Simulation summary

* KRbLa2Sn4O12 (I4/mmm): DFT-HSE06 (remark: doubtful: it includes the strain energy of another functional's geometry) mixing energy relative to RbLaSn2O6 and KLaSn2O6 in the P4/mmm structure 0.246 meV/atom